DFT results

Compound	Symmetry	System	Functional	Result	experiment
CaTiB4	P6/mmm	-	DFT (r2SCAN)	calculated density 3.568 g/cm³; mean nearest-neighbour (NN) spacing 2.051 Å; unit-cell parameter a 3.107 Å; unit cell dimension c 7.304 Å; mean distance between the titanium site and the 12 closest atoms 2.383 Å	-
LaY3O6	Cm	-	DFT (r2SCAN)	calculated density 5.833 g/cm³; mean nearest-neighbour (NN) spacing 2.265 Å; unit-cell parameter a 13.43 Å; cell parameter along the b axis 3.678 Å; unit cell dimension c 6.565 Å; cell angle beta (conventional cell) 118.2 °	-
CdPbP2	I-42d, No. 122	-	DFT (r2SCAN)	calculated density 5.848 g/cm³; mean nearest-neighbour (NN) spacing 2.590 Å; unit-cell parameter a 6.016 Å; unit cell dimension c 11.97 Å; mean distance between the lead site and the 4 closest atoms 2.623 Å	-
Ti2Nb2N3	I4/mmm, No. 139	-	DFT (r2SCAN)	calculated density 6.769 g/cm³; mean nearest-neighbour (NN) spacing 2.109 Å; unit-cell parameter a 4.292 Å; unit cell dimension c 8.620 Å; mean distance between the niobium site and the 4 closest atoms 2.150 Å	-
Sr2PbSe3	P-3m1, No. 164	-	DFT (PBEsol)	calculated density 5.813 g/cm³; mean nearest-neighbour (NN) spacing 3.087 Å; unit-cell parameter a 4.366 Å; unit cell dimension c 10.72 Å; mean distance between the lead site and the 6 closest atoms 3.083 Å	-
LiCuInAlSe4	I-4, No. 82	-	hybrid DFT (HSE06)	calculated density 4.585 g/cm³; mean nearest-neighbour (NN) spacing 2.451 Å; unit-cell parameter a 5.774 Å; unit cell dimension c 11.47 Å; mean bond length at the Cu site for 4-fold coordination 2.475 Å; mean bond length at the Li site for 4-fold coordination 2.512 Å	-
NbCoMo4	Cmmm	-	DFT (r2SCAN)	calculated density 9.638 g/cm³; mean nearest-neighbour (NN) spacing 2.691 Å; unit-cell parameter a 4.458 Å; cell parameter along the b axis 9.362 Å; unit cell dimension c 4.422 Å; mean distance between the cobalt site and the 8 closest atoms 2.729 Å	-
ZnTe	F-43m	-1.2% uniaxial strain along [110]	DFT (r2SCAN)	calculated density 5.645 g/cm³; mean nearest-neighbour (NN) spacing 2.638 Å; minimum first-shell distance around Te 2.638 Å; longest Te bond length in the first coordination shell 2.646 Å; average lateral strain 0.323 %	unstrained ZnTe (sphalerite type, F-43m): density = 5.641 g/cm³ (298 K, X-ray diffraction)
ZnPdCu2	P4/mmm, No. 123	-	DFT (r2SCAN)	calculated density 9.721 g/cm³; mean nearest-neighbour (NN) spacing 2.598 Å; mean bond length at the Pd site for 8-fold coordination 2.617 Å; mean bond length at the Zn site for 8-fold coordination 2.617 Å	-
CsKNb2O6	R3m, No. 160	-	DFT (r2SCAN)	calculated density 5.333 g/cm³; mean nearest-neighbour (NN) spacing 2.063 Å; unit-cell parameter a 5.833 Å; unit cell dimension c 14.38 Å; mean distance between the cesium site and the 3 closest atoms 2.862 Å	-
NbNiIrPt	Pmmm, No. 47	-	DFT (r2SCAN)	calculated density 15.66 g/cm³; mean nearest-neighbour (NN) spacing 2.685 Å; unit-cell parameter a 3.781 Å; cell parameter along the b axis 3.814 Å; unit cell dimension c 3.961 Å; mean distance between the niobium site and the 12 closest atoms 2.724 Å	-
CaNbNO2	P4mm, No. 99	-	hybrid DFT (HSE06)	calculated density 4.354 g/cm³; mean nearest-neighbour (NN) spacing 1.996 Å; unit-cell parameter a 3.813 Å; unit cell dimension c 4.695 Å; mean distance between the calcium site and the 8 closest atoms 2.627 Å	-
KZnHgAlS4	C2, No. 5	-	DFT (r2SCAN)	calculated density 4.002 g/cm³; mean nearest-neighbour (NN) spacing 2.375 Å; unit-cell parameter a 9.269 Å; cell parameter along the b axis 8.602 Å; unit cell dimension c 6.334 Å; cell angle beta (conventional cell) 130.8 °	-
GeAs4STe6	P-3m1, No. 164	-	r2SCAN+rVV10	calculated density 6.048 g/cm³; mean nearest-neighbour (NN) spacing 2.824 Å; unit-cell parameter a 4.013 Å; unit cell dimension c 23.04 Å; mean distance between the arsenic site and the 6 closest atoms 2.842 Å	-
SnPbGe2	Pmc2_1, No. 26	-	DFT (PBEsol)	calculated density 6.524 g/cm³; mean nearest-neighbour (NN) spacing 2.667 Å; unit-cell parameter a 4.375 Å; cell parameter along the b axis 7.599 Å; unit cell dimension c 7.214 Å; mean distance between the lead site and the 4 closest atoms 2.725 Å	-
ZnCdTe2	P-4m2	4 + 4 superlattice	DFT (r2SCAN)	calculated density 5.654 g/cm³; mean nearest-neighbour (NN) spacing 2.735 Å; unit-cell parameter a 4.464 Å; unit cell dimension c 25.53 Å; mean bond length at the Cd site for 4-fold coordination 2.818 Å; mean bond length at the Zn site for 4-fold coordination 2.673 Å	-